Simulation summary

[DFT-r2SCAN] Y2GaAlGe in Pmmn: volume = 23.2 Å³ per atom
[r2SCAN+rVV10] YMgSb in I4/mmm: interband ε2 (0.5 eV) = 21, interband ε2 (0.75 eV) = 25, interband ε2 (1 eV) = 16, interband ε2 (1.25 eV) = 13, interband ε2 (1.5 eV) = 13, interband ε2 (2 eV) = 11
[DFT-r2SCAN] Ba3GeO5 in R3m: distance to the next valence band = 0.03 eV
[r2SCAN+rVV10] C10H10N2O8 in P-1: electron mass (along a) = 2.1 m_e, electron mass (at 7° from the normal to the ac plane) = 27 m_e
[r2SCAN+rVV10] CsTlAgCl4 in Cmcm: reflectance (450 nm) = 8 %, reflectance (550 nm) = 4 %, reflectance (633 nm) = 10 %, reflectance (650 nm) = 10 %
[r2SCAN+rVV10] IBrCl in P1: hole mass (at 6° from [01−1]) = 0.31 m_e, hole mass (at 6° from [111]) = 2.7 m_e, hole mass (at 16° from the normal to the bc plane) = 18 m_e
[DFT-r2SCAN] ZrAuZn in P-6m2: colour CIELAB (L*) = 82, colour CIELAB (a*) = 1, colour CIELAB (b*) = 3, colour CIELAB (C*) = 3
[DFT-r2SCAN] Cr3Si-type Mo3Al: elastic constant (C11) = 455 GPa, elastic constant (C12) = 127 GPa, elastic constant (C44) = 111 GPa